{"compound": "monoclinic MoReS4", "space_group": "Pm, #6", "system": "atomically thin sheet, layer count 1", "method": "r²SCAN+rVV10", "D(E) averaged from about 0.2 eV below to about 0.2 eV above EF [states/eV per atom]": 0.482}
{"compound": "ZnAuGe2", "space_group": "Pmn21", "method": "DFT (PBE)", "D(E) averaged from about 0.2 eV below to about 0.2 eV above EF [states/eV per atom]": 0.405}
{"compound": "tetragonal FePt2Hg", "space_group": "P4/mmm, #123", "system": "(110) face, 6.1 Å thick film", "method": "DFT (PBE)", "D(E) averaged from about 0.2 eV below to about 0.2 eV above EF [states/eV per atom]": 0.701, "spin polarisation near the Fermi level [%]": -57.80}
{"compound": "face-centered cubic Au", "system": "(111) face, 9.4 Å thick film", "method": "PBE+D4", "D(E) averaged from about 0.2 eV below to about 0.2 eV above EF [states/eV per atom]": 0.309}
{"compound": "hexagonal MnB2", "space_group": "P6/mmm, #191", "system": "(11-20) face, 7.5 Å thick film", "method": "DFT (PBE)", "remark": "not the ground state", "D(E) averaged from about 0.2 eV below to about 0.2 eV above EF [states/eV per atom]": 0.285, "spin polarisation near the Fermi level [%]": -18.19, "maximum spin magnetic moment on a single atom [Bohr magnetons]": 2.357}
{"compound": "anti-CdI2-type Ti2O", "system": "(10-10) face, 7.7 Å thick film", "method": "DFT-LDA", "D(E) averaged from about 0.2 eV below to about 0.2 eV above EF [states/eV per atom]": 1.439}
{"compound": "monoclinic TiIrSi2", "space_group": "P21/m, #11", "method": "DFT (PBE)", "D(E) averaged from about 0.2 eV below to about 0.2 eV above EF [states/eV per atom]": 0.540}
{"compound": "orthorhombic Nb2AsP", "space_group": "Imm2, #44", "system": "(100) face, 5.1 Å thick film", "method": "revPBE", "D(E) averaged from about 0.2 eV below to about 0.2 eV above EF [states/eV per atom]": 0.811}
{"compound": "trigonal WAlN2", "space_group": "P3m1, #156", "system": "(11-20) face, 8.9 Å thick film", "method": "DFT (PBEsol)", "D(E) averaged from about 0.2 eV below to about 0.2 eV above EF [states/eV per atom]": 0.282}
{"compound": "hexagonal CrSn2", "space_group": "P6422, #181", "system": "(0001) face, 7.4 Å thick film", "method": "DFT-LDA", "D(E) averaged from about 0.2 eV below to about 0.2 eV above EF [states/eV per atom]": 0.803, "spin polarisation near the Fermi level [%]": 5.47, "maximum spin magnetic moment on a single atom [Bohr magnetons]": 3.132}
{"compound": "L10 NiFe", "space_group": "P4/mmm", "system": "(110) surface, 7.0 Å film", "method": "DFT (PBEsol)", "D(E) averaged from about 0.2 eV below to about 0.2 eV above EF [states/eV per atom]": 1.072, "spin polarisation near the Fermi level [%]": -63.32, "maximum spin magnetic moment on a single atom [Bohr magnetons]": 2.876}
{"compound": "hexagonal MnCo", "space_group": "P-6m2, #187", "system": "(11-20) face, 6.1 Å thick film", "method": "DFT (PBEsol)", "remark": "doubtful", "D(E) averaged from about 0.2 eV below to about 0.2 eV above EF [states/eV per atom]": 1.435, "spin polarisation near the Fermi level [%]": -7.75, "maximum spin magnetic moment on a single atom [Bohr magnetons]": 3.230}
{"compound": "D022 VPt3", "space_group": "I4/mmm, #139", "system": "(100) face, 5.8 Å thick film", "method": "DFT (PBEsol)", "D(E) averaged from about 0.2 eV below to about 0.2 eV above EF [states/eV per atom]": 1.145, "spin polarisation near the Fermi level [%]": 38.66, "maximum spin magnetic moment on a single atom [Bohr magnetons]": 1.562}
{"compound": "FePdNi", "space_group": "Imm2", "method": "DFT (PBEsol)", "D(E) averaged from about 0.2 eV below to about 0.2 eV above EF [states/eV per atom]": 0.729, "avg. Fermi velocity vF [10⁵ m/s]": 3.721, "spin polarisation near the Fermi level [%]": -57.07, "maximum spin magnetic moment on a single atom [Bohr magnetons]": 2.854}
{"compound": "tetragonal Hf2TaNbC4", "space_group": "P4/mmm, #123", "system": "(110) face, 11.4 Å thick film", "method": "DFT-LDA", "remark": "doubtful", "D(E) averaged from about 0.2 eV below to about 0.2 eV above EF [states/eV per atom]": 0.295}
{"compound": "ZrTi4N5", "space_group": "C2/m", "system": "(100) surface, 17.5 Å film", "method": "r2SCAN meta-GGA", "D(E) averaged from about 0.2 eV below to about 0.2 eV above EF [states/eV per atom]": 0.368}
{"compound": "orthorhombic Ca2AgSi", "space_group": "Amm2, #38", "system": "(010) face, 7.8 Å thick film", "method": "DFT (PBE)", "D(E) averaged from about 0.2 eV below to about 0.2 eV above EF [states/eV per atom]": 0.594}
{"compound": "tetragonal CoNiSi4", "space_group": "P4/mmm, #123", "method": "DFT (PBEsol)", "D(E) averaged from about 0.2 eV below to about 0.2 eV above EF [states/eV per atom]": 0.178}
{"compound": "hexagonal ZrTiN2", "space_group": "P-6m2, #187", "method": "DFT (PBEsol)", "D(E) averaged from about 0.2 eV below to about 0.2 eV above EF [states/eV per atom]": 0.274}
{"compound": "orthorhombic LaMnSi2", "space_group": "Cmcm, #63", "system": "(001) face, 10.0 Å thick film", "method": "DFT (PBEsol)", "D(E) averaged from about 0.2 eV below to about 0.2 eV above EF [states/eV per atom]": 0.599, "spin polarisation near the Fermi level [%]": -15.42, "maximum spin magnetic moment on a single atom [Bohr magnetons]": 2.593}
{"compound": "rock-salt LaS", "space_group": "Fm-3m", "system": "(001) surface, 14.5 Å film", "method": "DFT (PBE)", "D(E) averaged from about 0.2 eV below to about 0.2 eV above EF [states/eV per atom]": 0.452}
{"compound": "trigonal In2AlP2Sb", "space_group": "P-3m1, #164", "system": "(11-20) face, 3.8 Å thick film", "method": "DFT (PBEsol)", "remark": "doubtful", "D(E) averaged from about 0.2 eV below to about 0.2 eV above EF [states/eV per atom]": 0.274}
{"compound": "trigonal WMo2CrN4", "space_group": "P-3m1, #164", "system": "(11-20) face, 5.6 Å thick film", "method": "DFT-LDA", "remark": "doubtful", "D(E) averaged from about 0.2 eV below to about 0.2 eV above EF [states/eV per atom]": 0.630}
{"compound": "monoclinic Mo3ReS5Te3", "space_group": "Cm, #8", "system": "atomically thin sheet, 2 layers thick", "method": "PBE+D3(BJ)", "D(E) averaged from about 0.2 eV below to about 0.2 eV above EF [states/eV per atom]": 0.368}